Calculated properties

## MgNiO2 (space group No. 12)
PBE results
remark: doubtful
shortest distance from Mg to its first shell of neighbours: 2.086 Å
longest distance from Mg to its first shell of neighbours: 2.134 Å

## MgHgSe2 (space group No. 6)
PBEsol results
shortest distance from Mg to its first shell of neighbours: 2.569 Å
longest distance from Mg to its first shell of neighbours: 2.578 Å

## Mg3CdZn4O8 (space group No. 6)
PBEsol results
shortest distance from Mg to its first shell of neighbours: 1.956 Å
longest distance from Mg to its first shell of neighbours: 2.002 Å